Calculated properties

Within HSE, H_O in low-density a-InGaZnO4 (4.75 g/cm³) (sample of 24 electron-trapping sites, Fermi energy at the conduction band edge) (remark: a learned potential made the glass; not checked against measurements) is found to have a fraction of sites with stable charge state +1 of 79 %, a fraction of sites with stable charge state -1 of 17 % and a fraction of sites with stable charge state 0 of 4 %.